First-principles data

Task: estimate the rev-vdW-DF2 result for a single In adatom on bare θ-TaN(0001), ending in Ta.
Answer: distance to the nearest Ta atom (at the easiest hop's saddle) 2.97 Å, height above the clean surface's outermost atom (at the easiest hop's saddle) 2.55 Å, Bader charge (at the easiest hop's saddle) 0.12 e and magnitude of its Hirshfeld spin moment (at the easiest hop's saddle) 0.00 μB